Simulation summary

r²SCAN+rVV10 predicts that Y3RuSb4 (space group P-3m1) has a mass density of 6.69 g/cm3, an energy above the convex hull of competing phases of 85 meV atom⁻¹, a cohesive energy of 4.89 eV per atom and a density of states at the Fermi level of 0.26 per eV per atom.
an optimally tuned hybrid (PBE-based) gives CaF2 (space group Pnma) an excess of the minimum direct energy gap over E_g as predicted by the optimally tuned hybrid of 0.00 eV, a tuned short-range Fock exchange fraction α of 44.0 % and a ⟨r²⟩ − ⟨r⟩² of the Wannier function used for tuning of 0.64 Å².
r²SCAN+U predicts that V4MnO5 (space group Cmcm) has a volume of 10.2 Å3/atom.
r²SCAN+rVV10 predicts that Sc2Mn2S5 (space group C2/m) has a formation enthalpy of -1.70 eV per atom.
r2SCAN gives RuCsClO6 (space group P-1) a maximum on-site magnetic moment of 0.58 Bohr magnetons, a magnetization of 0.00 T and a magnetic energy difference ΔE = E_other − E_FM (lowest-energy other order) of -8 meV per magnetic atom.
r2SCAN gives GaCr4GeC2 (space group P-6m2) a shear modulus of 88 GPa and a modulus of elasticity of 213 GPa.
r²SCAN+rVV10 gives AgRuO5P (space group Pmc21) a maximum on-site magnetic moment of 0.37 Bohr magnetons, a magnetization of 0.00 T and a magnetic energy difference ΔE = E_other − E_FM (lowest-energy other order) of -23 meV per magnetic atom.
r²SCAN+rVV10 predicts that SnHgMn2 (space group C2/m) has a formation enthalpy of 0.03 eV per atom.